Calculated properties

At the r2SCAN+rVV10 level, Na$_3$VOS$_3$ [Pnma] (temperature: 80) shows a lattice contribution to the c-axis thermal conductivity at 80 K from Boltzmann transport theory at the r2SCAN level of 4.77 W m-1 K-1.